First-principles data

| formula | case | method | remark | result |
|---|---|---|---|---|
| aminated (001) surface of monoclinic HfO2 with bridging NH2 and OH densities of 3.8 and 3.8 nm⁻², respectively | reaction N-H* + HfCl4 → N-HfCl3* + HCl, 1.06 nm² cell | r2SCAN+rVV10 | the slab has a lower form | H-Cl distance at the transition state (a bond that the reaction forms) 1.39 Å; Hf-N distance at the transition state (a bond that the reaction forms) 2.08 Å; N-H distance at the transition state (a bond that the reaction breaks) 1.66 Å; lower bound on the transition state's imaginary frequency 196 cm-1 |
| clean (100) surface of TiN | MoO2Cl2 adsorbed on a full inhibitor layer of isopropanol (bound by iPrOH → C3H7O* + ½ H2; 5.0 per nm²), 1.78 nm² cell, gas at 10 Pa | transition-state theory on r2SCAN+rVV10 | not checked against measurements; its electronic state is in doubt; the adsorbed precursor is ionized, so this holds only at about one per cell; with estimated vibrations | log10 of the equilibrium fractional coverage by the intact molecule, ignoring reactions (400 °C) -6.4 |
| clean Mo(110) surface | reaction CH3O3S* → CH3O2S* + O* at a full inhibitor layer of methanesulfonic acid (bound by MeSO3H → CH3SO3* + ½ H2; 5.9 per nm²), 1.54 nm² cell | rev-vdW-DF2//r2SCAN+rVV10 | r2SCAN+rVV10 missed its lab check on layers' densities and losses; the products may lie far above their lowest places | reaction energy (to the adsorbed products) 0.24 eV |
| clean W(110) surface | bis(ethylcyclopentadienyl)ruthenium adsorbed on a full inhibitor layer of aniline (bound by aniline → C6H6N* + ½ H2; 2.7 per nm²), less one molecule per cell,, 1.48 nm² cell | rev-vdW-DF2//r2SCAN+rVV10 | not checked against measurements | molecular adsorption energy (negative if bound) -0.94 eV |
| amorphous Si3N4 film surface with NH2 and NH site densities of 4.3 and 4.3 nm⁻², respectively | H2O adsorbed on a full inhibitor layer of butyltrihydroxysilane (bound by Si(nBu)(OH)3 + NH2* → SiC4H11O3* + NH3; 3.4 per nm²), 1.16 nm² cell | HSE06-D3(BJ)//r2SCAN+rVV10 | r2SCAN+rVV10 missed its lab check on layers' densities and losses; one patch of a glass that a learned potential made; the slab has a lower form | molecular adsorption energy (negative if bound) -0.47 eV |
| bare Ru(0001) | reaction [C6H6N]* + Al(iBu)3 → iBu* + [C6H6N]Al(iBu)2* (Al(iBu)3 = triisobutylaluminium) at a full inhibitor layer of aniline (bound by aniline → C6H6N* + ½ H2; 1.9 per nm²), 1.57 nm² cell | rev-vdW-DF2//r2SCAN+rVV10 | not checked against measurements; a higher saddle may lie on the way; an unconfirmed saddle | transition-state energy (relative to the separated reactants) -1.09 eV; activation barrier (from the adsorbed state) 0.59 eV |
| amorphous SiO2 with 4.1 OH per nm² | reaction O-H* + Si(NCO)4 → O-Si(NCO)3* + HNCO at a full inhibitor layer of (dimethylamino)trimethylsilane (bound by SiMe3(NMe2) + H* → SiC3H9* + C2H7N; 2.8 per nm²), 1.45 nm² cell, gas at 10 Pa | transition-state theory on rev-vdW-DF2//r2SCAN+rVV10 | not checked against measurements; one patch of a glass that a learned potential made; the slab has a lower form; with estimated vibrations | log10 of the rate constant of the reaction from the adsorbed state in s⁻¹ (250 °C) -14.1 |
| amorphous-like RuO2 layer on Ru(0001) with 3.8 surface OH per nm² (modelling Ru's native oxide) | reaction O-H* + Mo(NtBu)2(NMe2)2 → O-Mo(NtBu)(NHtBu)(NMe2)2* (Mo(NtBu)2(NMe2)2 = bis(tert-butylimido)bis(dimethylamido)molybdenum), 1.57 nm² cell, gas at 10 Pa | transition-state theory on r2SCAN+rVV10 | this method missed its lab check on sticking probabilities; a structure isn't fully relaxed; includes a change of the surface's moments; its electronic state is in doubt; one patch of a glass that a learned potential made; the product can fall back, so it assumes a further step that takes 1 s; with estimated vibrations | log10 of the net rate per site in s⁻¹, ignoring competing reactions (150 °C) -8.6; log10 of the net rate per site in s⁻¹, ignoring competing reactions (250 °C) -7.0; log10 of the net rate per site in s⁻¹, ignoring competing reactions (350 °C) -5.9; log10 of the net rate per site in s⁻¹, ignoring competing reactions (450 °C) -5.1 |
| clean (110) surface of NiAl | tricarbonyl(trimethylenemethane)ruthenium adsorbed, 0.92 nm² cell, gas at 10 Pa | transition-state theory on optB88-vdW//r2SCAN+rVV10 | not checked against measurements; the adsorbed molecule has a nearly broken bond | log10 of the equilibrium fractional coverage by the intact molecule, ignoring reactions (250 °C) -5.0 |
| AlN(0001), with NH2 on three in four of the top Al atoms and NH3 on the rest, carrying the product of N-H* + Ru(EtCp)(dmpd) → N-Ru(EtCp)* + Hdmpd | H2 adsorbed, 1.00 nm² cell | HSE06-D3(BJ)//r2SCAN+rVV10 | not checked against measurements; the polar slab has an unscreened field; the precursor's own reaction is doubtful | molecular adsorption energy (negative if bound) -0.14 eV |
| OH-terminated amorphous InGaZnO4 (6.9 OH nm⁻²) | reaction O-H* + Ru(PhEt)(Et-chd) → O-Ru(Et-chd)(PhEt·H)* (Ru(PhEt)(Et-chd) = (1-ethyl-1,4-cyclohexadiene)(ethylbenzene)ruthenium), 1.16 nm² cell, gas at 10 Pa | transition-state theory on HSE06-D3(BJ)//r2SCAN+rVV10 | r2SCAN+rVV10 missed its lab check on sticking probabilities; a higher saddle may lie on the way; a lower path may exist; an unconfirmed saddle; crowded by its periodic images; from a constrained structure, not a true saddle; one patch of a glass that a learned potential made; the product can fall back, so it assumes a further step that takes 1 s; the slab has a lower form; with estimated vibrations | log10 of the net rate per site in s⁻¹, ignoring competing reactions (150 °C) -12.8; log10 of the net rate per site in s⁻¹, ignoring competing reactions (250 °C) -13.1; log10 of the net rate per site in s⁻¹, ignoring competing reactions (350 °C) -13.6; log10 of the net rate per site in s⁻¹, ignoring competing reactions (450 °C) -14.0 |
| clean c-TaN(100), distorted | bis(ethylcyclopentadienyl)ruthenium adsorbed, 1.54 nm² cell | r2SCAN+rVV10 | not checked against measurements; a structure isn't fully relaxed; the ideal slab's distortion is peculiar to this cell | molecular adsorption energy (negative if bound) -1.19 eV |
| bare Cu(111) | reaction Ru(tmm)(CO)3 → Ru(tmm)(CO)2* + CO* (Ru(tmm)(CO)3 = tricarbonyl(trimethylenemethane)ruthenium) at a full inhibitor layer of p-toluidine (bound by toluidine → C7H8N* + ½ H2; 4.0 per nm²), less one molecule per cell,, 1.48 nm² cell, gas at 10 Pa | transition-state theory on optB88-vdW//r2SCAN+rVV10 | not checked against measurements; from a constrained structure, not a true saddle; the inhibitors move aside, over an unknown barrier; the top may be a constrained point on the way into the layer; with estimated vibrations | log10 of the rate constant of the reaction from the adsorbed state in s⁻¹ (250 °C) 4.5; log10 of the reverse rate constant in s⁻¹ (250 °C) 4.9; log10 of the forward rate per site in s⁻¹, ignoring the reverse reaction (250 °C) -2.4 |
| H-covered Co(0001) (1 ML, fcc sites) | Mo(CO)6 adsorbed, 0.84 nm² cell, gas at 10 Pa | transition-state theory on optB88-vdW//r2SCAN+rVV10 | not checked against measurements; another reaction may be faster | log10 of the equilibrium fractional coverage by the intact molecule, ignoring reactions (250 °C) -8.3 |
| OH-terminated amorphous TiO2 (4.1 OH nm⁻²) | reaction O-H* + Mo(C6H6)2 → O-Mo(C6H6)(C6H6·H)*, 1.46 nm² cell, gas at 10 Pa | transition-state theory on r2SCAN+rVV10 | this method missed its lab check on sticking probabilities; a lower path may exist; an electron probably moves on adsorption; one patch of a glass that a learned potential made; the adsorbed molecule is an ion; the path was followed in a higher electronic state; with estimated vibrations | log10 of the prefactor of the reaction from the adsorbed state in s⁻¹ (250 °C) 13.1; log10 of the rate constant of the reaction from the adsorbed state in s⁻¹ (250 °C) -2.6 |
| Si-OH/Ge-H-terminated Si0.5Ge0.5(100), every dimer having OH on its Si and H on its Ge, on alternate sides of the row | reaction Ge-H* + Ru(tmm)(CO)3 → Ge-Ru(CO)3(tmm·H)* (Ru(tmm)(CO)3 = tricarbonyl(trimethylenemethane)ruthenium) at a full inhibitor layer of (dimethylamino)trimethylsilane (bound by SiMe3(NMe2) + H* → SiC3H9* + C2H7N; 3.3 per nm²), less one molecule per cell,, 1.22 nm² cell, gas at 10 Pa | transition-state theory on r2SCAN+rVV10 | not checked against measurements; from a constrained structure, not a true saddle; one random arrangement of the alloy; the product can fall back, so it assumes a further step that takes 1 s; with estimated vibrations | log10 of the net rate per site in s⁻¹, ignoring competing reactions (150 °C) -25.3; log10 of the net rate per site in s⁻¹, ignoring competing reactions (250 °C) -23.2; log10 of the net rate per site in s⁻¹, ignoring competing reactions (350 °C) -21.8 |